{"formula": "aqueous-phase deprotonation reaction [Ni(C₆H₅N₃)(H₂O)₅]²⁺ → [Ni(C₆H₄N₃)(H₂O)₅]⁺ + H⁺", "case": "ligand, in any protonation state: benzotriazole", "xc": "PBE0-D3(BJ)/SMD//B3LYP-D4 with 12 explicit outer waters", "remark": "the same calculation in ωB97M-V/SMD missed its lab check; the method's mean absolute error on like measurements is 2.2 log units", "acid dissociation constant (pKa) at 25 °C": 0.9}
{"formula": "3C-silicon carbide", "case": "point defect Cl(C), defects of charge +3 at 1 × 10²⁰ cm⁻³, no scattering by free electrons or holes", "xc": "HSE06 (partly with r2SCAN force constants) + T-matrix and Boltzmann transport", "remark": "the same calculation in r2SCAN missed its lab check on dopants that give free carriers; the defect's scattering is probably a little low; may not be converged in the phonon mesh; from a small supercell, whose images affect the defect strongly", "suppression of the phonon thermal conductivity at 300 K [%]": 51, "excess thermal resistivity at 300 K [m K/kW]": 1.9}
{"formula": "Al₃Ir", "sg": "P6₃/mmc", "xc": "r2SCAN + SOC", "remark": "not checked against measurements; the lattice has imaginary phonons at 295 K in one or more functionals", "ballistic-limit conductance per cross-sectional area, current crossing the (0001) plane [×10¹⁵ S/m²]": 0.335, "ballistic-limit conductance per cross-sectional area, current crossing the (10-10) plane [×10¹⁵ S/m²]": 0.229, "ballistic-limit conductance per cross-sectional area, current crossing the (11-20) plane [×10¹⁵ S/m²]": 0.233, "ballistic-limit conductance per cross-sectional area, current crossing the (10-11) plane [×10¹⁵ S/m²]": 0.252, "mean ballistic G/A, averaged over all planes [×10¹⁵ S/m²]": 0.266}
{"formula": "amorphous SiO₂ with 4.1 OH/nm²", "case": "reaction OH* + phenol → OPh* + H2O, cell footprint 1.45 nm², gas pressure set to 10 Pa", "xc": "transition-state theory on rev-vdW-DF2//r2SCAN+rVV10", "remark": "this method missed its lab check on sticking probabilities; one patch of a glass that a learned potential made; the adsorbed and transition states count from slightly different forms of the surface; the slab has a lower form", "log10 of the net turnover frequency in s⁻¹ at 150 °C, neglecting competing reactions": -4.9, "log10 of the net turnover frequency in s⁻¹ at 250 °C, neglecting competing reactions": -4.2, "log10 of the net turnover frequency in s⁻¹ at 350 °C, neglecting competing reactions": -3.6, "log10 of the net turnover frequency in s⁻¹ at 450 °C, neglecting competing reactions": -3.2}
{"formula": "YNiSi", "sg": "Pnma", "case": "at the r2SCAN equilibrium geometry, lattice constants ordered b < a < c", "xc": "r2SCAN + SOC + Boltzmann transport with a constant mean free path", "remark": "the same calculation in r2SCAN missed its lab check; so anisotropic that a polycrystal's value can lie far from the mean", "Hall carrier density at 295 K from the absolute value of the average Hall coefficient [×10²² cm⁻³]": 2.95, "μ_H(295 K) per nm of mean free path [cm²/Vs]": 1.32}
{"formula": "reaction COBr(g) + e⁻ → CBr⁺(g) + O(g) + 2e⁻", "xc": "B2GP-PLYP-D3(BJ)//ωB97X-D3(BJ)", "remark": "not checked against measurements", "thermochemical threshold E_th(0 K) [eV]": 16.30}
{"formula": "Co(CH₃N(CH₂)CH₂CH₂N(CH₃)CH₃)Cl₂/CoSi(100) (Co/Si-terminated)", "xc": "optB88-vdW//rev-vdW-DF2", "remark": "the same calculation in rev-vdW-DF2 missed its lab check", "E_form (ref. Co(s), CH₄(g), NH₃(g), HCl(g), H₂(g)) [eV]": 1.89}
{"formula": "near-interface indium dangling bond (backed by two phosphorus atoms and one oxygen atom) in a stack of Al₂O₃ on indium-terminated InP(001)", "case": "0.4 Å below interface 1 on the InP side, top Al₂O₃/cation-terminated InP(001) interface", "xc": "HSE06", "remark": "one site in one model", "total spin moment in charge state 0 [Bohr magnetons]": 1, "closest-neighbor bond length of the In atom, to O, charge state 0 [Å]": 2.161, "partial charge of the indium atom from intrinsic atomic orbitals, charge state 0 [e]": 0.51, "largest local magnetic moment by Hirshfeld analysis, on In, charge state 0 [Bohr magnetons]": 0.46}
{"formula": "titanium carbide", "sg": "Fm-3m", "case": "point defect Co(C), rich conditions defined by equilibrium with the elemental solids or by vacancy formation energies falling to zero, other intermetallic or compound phases disregarded", "xc": "optB86b-vdW on r2SCAN geometries", "remark": "not checked against measurements", "Co impurity formation energy in the Ti-rich limit, referenced to bulk Co [eV]": 3.11, "Co impurity formation energy in the C-rich limit, referenced to bulk Co [eV]": 3.97}
{"formula": "BuPO3H2 adsorbed on bare W(110)", "case": "coverage 0.67 per nm², reacted: split into C4H10PO2 (on W) and OH (on W), 1 P-O bond opened", "xc": "rev-vdW-DF2", "remark": "the same calculation in r2SCAN+rVV10 missed its lab check; other products may be lower", "E_ads for reactive adsorption from the gas phase (negative if exothermic) [eV]": -3.49}
{"formula": "baddeleyite (zirconia)", "case": "point defect Ru(Zr), net magnetization 1 μB (q = -3), 0 μB (q = -4), metastable geometry for q = -3", "xc": "HISS", "remark": "one charge is never the lowest (negative U); a lower electronic state was found; such values missed their lab check", "E(q = -3, R_eq of q = -4) − E(q = -3, R_eq of q = -3) [eV]": 1.88, "E(q = -4, R_eq of q = -3) − E(q = -4, R_eq of q = -4) [eV]": 1.83}
{"formula": "tetragonal SrTiO3", "sg": "I4/mcm", "case": "vacancy of Ti, charge -3, spin 1/2, about C1 symmetry, nucleus: Sr with 12 O at 2.60 to 3.05 Å, 3.05 Å from the atom with the most spin, mean of 2 alike", "xc": "PBEsol on HSE06 geometries", "remark": "this charge is never the stable one; some of the distortion may be the host's own; the isotropic part lacks core polarization", "⁸⁷Sr Fermi contact constant a [MHz]": 0.93, "axial part (A∥ − A_iso)/2 of the ⁸⁷Sr hyperfine interaction [MHz]": -0.12}
{"formula": "InP", "sg": "F-43m", "case": "Si on P's site at the coherent twin boundary on (111), a rotation twin, charge -1, relative to its site in the bulk on the polar fault's lower-energy side", "xc": "PBEsol on rescaled r2SCAN geometries (VASP)", "remark": "not checked against measurements; uncertain by about 0.005 eV from the potential step across the fault", "site energy at 1.3 Å from the fault center toward the cation face (hexagonal stacking) [eV]": 0.023, "segregation energy E_seg (negative if favorable) in locally cubic stacking, 2.1 Å from the fault center on the anion-face side [eV]": 0.006}
{"formula": "vacancy of Pb at the head-to-tail 90° domain wall on (101) in tetragonal PbTiO3", "case": "charge state -2, defect at fractional coordinates (0, 0, 0) of the nonpolar parent cell, one defect per 89 Å² of domain wall", "xc": "PBEsol on r2SCAN+rVV10 geometries", "remark": "not checked against measurements; the periodic cell distorts the wall's potential step; uncorrected for its images' field, which can attract the wall", "binding energy between defect and domain wall, E_b > 0 for attraction [eV]": 0.076, "absolute value of the defect energy difference between the two domains [eV]": 0.002}
{"formula": "amorphous Ga-Zn oxide (Ga:Zn = 5:1)", "case": "Ga atom (neighbours O at 1.85, 1.88 and 1.93 Å; H at 1.64 Å; nearest metal Ga at 3.06 Å; 1.64 Å from the defect) at an O vacancy holding one H (charge +1; as H on metal; the missing O was bonded to 2 Ga and 1 Zn; nearest metals Ga at 1.9 Å, Ga at 2.0 Å, Ga at 3.2 Å, Ga at 3.3 Å and Zn at 3.5 Å)", "xc": "HSE06 on r2SCAN geometries", "remark": "such values missed their lab check; a learned potential made the glass", "C_Q(⁷¹Ga) [MHz]": 18.3, "electric field gradient asymmetry parameter": 0.34}
{"formula": "bare (0001) face of ruthenium", "case": "reaction RuO4 → RuO3* + O* at a full inhibitor layer of N,N-dimethylaniline (bound by PhNMe2 → C8H10N* + ½ H2; 1.9 per nm²), less one molecule per cell,, A = 1.57 nm² per cell", "xc": "optB88-vdW//r2SCAN+rVV10", "remark": "not checked against measurements; its electronic state is in doubt", "adsorbed-product state energy with respect to the isolated reactants [eV]": -5.14}